Calculated properties

When Fe4Pd3Ni [I4/mmm, tetragonal] is calculated with DFT (PBEsol), the V/N is 13 Å³/atom.

When niobium incorporated on the molybdenum sublattice (NbMo) (site 2 of 3) in TiMo3Ga2C2 [P3m1, trigonal] (1 out of 12) is calculated with HSE06 hybrid DFT, the electronic density of states near the Fermi level (within about 0.4 eV) is 0.352 states/eV per atom.

When zirconium incorporated on the lanthanum sublattice (ZrLa) (6-fold site) in La3Al2 [P4/mbm, tetragonal] (1 out of 18) is calculated with r2SCAN meta-GGA, the electronic density of states near the Fermi level (within about 0.4 eV) is 1.111 states/eV per atom.

When Cd substituting for Sc (next to 2 In, 2 Mg and 8 Sc) in MgSc6In [P4/mmm] (1 in 24) is calculated with r2SCAN meta-GGA, the substitution energy E_sub is -0.4 eV.

We ran DFT (PBEsol) on the Ca2PN3 (001) surface [Cmce, orthorhombic] (t_film = 11.2 Å) and found that its VBM depth below vacuum is 4.2 eV.

We ran HSE06 hybrid DFT on the Ti3Pt5 (110) surface [P4/mmm, tetragonal] (t_film = 7.0 Å) (remark: doubtful: it includes the strain energy of another functional's geometry) and found that its surface energy σ is 1.6 J/m².

We ran HSE06 hybrid DFT on Ba4Mg4AsP3O2 [Amm2, orthorhombic] and found that its ΔEf is -1.5 eV atom⁻¹.

When indium incorporated on the cadmium sublattice (InCd) (site 1 of 4) in Mg3Cd4S6Se [Cm, monoclinic] (1 out of 8) is calculated with HSE06 hybrid DFT, the substitution energy E_sub is 1.4 eV.

We ran DFT (PBEsol) on the Fr2NiCl6 (110) surface [Fm-3m, cubic] (t_film = 3.6 Å) and found that its surface energy σ is 0.1 J/m².

We ran r2SCAN+rVV10 on the Nb2RuSi2 (100) surface [P4/mbm, tetragonal] (t_film = 6.1 Å) and found that its surface energy σ is 2.9 J/m².

When the CaPd2PAs (100) surface [I4mm, tetragonal] (t_film = 6.3 Å) is calculated with HSE06 hybrid DFT, the calculated energy band gap is 0.0 eV.

When lead incorporated on the indium sublattice (PbIn) (4-fold site) in MgLa2Zn4In3 [C222, orthorhombic] (1 out of 9) is calculated with DFT-LDA (remark: doubtful: it includes the strain energy of another functional's geometry), the substitution energy E_sub is 0.1 eV.

We ran r2SCAN+D3(BJ) on a sheet of Hf2ZrTiSe8 [P2, monoclinic] (N = 2 layers) and found that its CBM depth below vacuum is 5.3 eV.

When a neutral Ar interstitial in Rb2ZrBr6 [I4/m] (36-atom cell, from the pure elements) is calculated with SevenNet-0 (machine-learned potential), the formation energy is 0.2 eV.

When NaLi3Au4Br8 [R-3m, rhombohedral] is calculated with DFT (PBEsol), the electron band mass is 0.40 mₑ.

We ran r2SCAN meta-GGA on the CaAuP (11-20) surface [P6_3/mmc, hexagonal] (t_film = 8.5 Å) and found that its CBM depth below vacuum is 3.2 eV.

We ran B3PW91 on a neutral aluminum antisite on the selenium site (AlSe) (site 3 of 8) in InGa2AlSe4 [P3m1, trigonal] (48-atom simulation cell) and found that its calculated energy gap between occupied and unoccupied states is 0.000 eV.

When the Y6GaAs2 (10-10) surface [P-62m, hexagonal] (t_film = 13.6 Å) is calculated with r2SCAN meta-GGA, the electronic density of states near the Fermi level (within about 0.2 eV) is 1.047 states/eV per atom.

We ran BEEF-vdW on copper incorporated on the zinc sublattice (CuZn) in LiZnCl3 [Cmc2_1, orthorhombic] (1 out of 6) and found that its total spin moment per cell is 1 Bohr magnetons and its maximum atom-resolved spin moment is 0.506 Bohr magnetons.

We ran rVV10 on a neutral sulfur antisite on the nitrogen site (S_N) (site 2 of 3) in VS2N3Br2 [P-1, triclinic] (32-atom simulation cell) and found that its total spin moment per cell is 1 Bohr magnetons.

We ran AM05 on a neutral tellurium antisite on the chromium site (TeCr) in SnCr2Te4 [I4_1/amd, tetragonal] (28-atom simulation cell) and found that its total spin moment per cell is 22 Bohr magnetons and its maximum atom-resolved spin moment is 3.343 Bohr magnetons.

We ran PET-OMAD-S (machine-learned potential) on Hf4ZrAl [P-6] and found that its V/N is 21 Å³/atom.

When PbInGaO4 [Imma] is calculated with DFT (PBEsol), the V/N is 14 Å³/atom.

When InAl5Sb5As [Pm, monoclinic] is calculated with PET-MAD-S 1.6 (machine-learned potential), the ΔEf is -0.3 eV atom⁻¹.